Antimony replacing phosphorus at the intrinsic stacking fault on the (111) plane in gallium phosphide (GaP) [#216] (q = 0, with respect to the same defect in the bulk) was studied in r²SCAN (VASP) (remark: not checked against measurements), where its relative energy of the site in a hexagonally stacked layer 0.4 Å from the fault centre towards the anion-terminated face equals -0.042 eV, its E_seg (hexagonal stacking, 2.8 Å from the fault midplane toward the cation face) equals -0.032 eV, its E_site (cubic stacking, 3.6 Å from the fault midplane toward the anion face) equals -0.009 eV, its site energy ΔE in a cubic stacking environment, 5.9 Å from the centre of the planar defect towards the cation-terminated face equals -0.001 eV and its E_site (cubic stacking, 9.9 Å from the fault midplane toward the anion face) equals 0.000 eV.
the gas-phase DEA reaction e⁻ + AlS → Al + S⁻ was studied in CCSD(T)//ωB97X-D3(BJ) (remark: not checked against measurements), where its 0 K thermochemical limit for the reaction equals 2.08 eV.
Within scalar-relativistic LDA, an isolated pair of neutral Pd and Ta atoms (lowest electronic state found, relative to the separate atoms) (remark: not checked against measurements) is found to have an interaction potential at an internuclear distance of 0.9 Å of 379.6 eV and an interaction potential at an internuclear distance of 1 Å of 227.0 eV.
the gas-phase dissociative ionization e⁻ + RuOI → RuI⁺ + O + 2 e⁻ was studied in PBE0-D3(BJ)//ωB97X-D3(BJ) (remark: not checked against measurements; a ground state's spin is unsure), where its 0 K thermochemical limit for the reaction equals 12.38 eV.
Within harmonic transition-state theory on r²SCAN+rVV10//rev-vdW-DF2, the reaction SiHI* → SiI* + H* on Si-terminated IrSi(011) (axes b < a < c) (remark: the same calculation in rev-vdW-DF2 missed its lab check on barriers; an adsorbate has partly split; the saddle has no imaginary mode on a rigid slab) is found to have a lg(k_rev/s⁻¹) at 300 °C, site-normalised, unit coverages of 9.3.
The reaction O-H* + HBpin → O-B(pin)* + H2 (HBpin = pinacolborane) on a-Al2O3 with an OH site density of 7.2 sites/nm² (1.11 nm² periodic slab, gas held at 10 Pa) was studied in transition-state theory on rev-vdW-DF2//r²SCAN+rVV10 (remark: this method missed its lab check on sticking probabilities; a higher saddle may lie on the way; one patch of a glass that a learned potential made; other bonds change too; the slab has a lower form), where its log10 of the rate constant of the reverse reaction in s⁻¹ at 250 °C equals -2.2 and its log10 of the reaction probability at 250 °C equals -2.4.
Within harmonic transition-state theory on optB88-vdW//rev-vdW-DF2, the surface reaction Al(CH3CH(CH2)CH3)2(ads) + RhCl(PF3)2(ads) → Al(CH3CH(CH2)CH3)2Cl(ads) + Rh(PF3)2(ads) on Al/Rh-terminated RhAl(110) (remark: the same calculation in rev-vdW-DF2 missed its lab check on barriers; no saddle, as the path falls straight to the products) is found to have a 200 °C forward rate constant per site at unit coverages, log10(k/s⁻¹) of 11.6, a 300 °C forward rate constant per site at unit coverages, log10(k/s⁻¹) of 11.9 and a 400 °C forward rate constant per site at unit coverages, log10(k/s⁻¹) of 12.1.
A C_i-O_i pair in 4H-silicon carbide (4H polytype, charge +1, spin 1/2, about Cs symmetry, nucleus: C with 1 O at 1.46 Å, 1 C at 1.48 Å and 2 Si at 1.86 Å, 1.48 Å from the atom with the most spin) was studied in DD-PBE0 on HSE06 geometries, where its isotropic HFCC for ¹³C equals -19.0 MHz, its anisotropic ¹³C HFC A_aniso (A∥ = A_iso + 2A_aniso) equals 4.20 MHz and its integrated spin magnetization in the atom's Voronoi volume equals 0.039 electrons.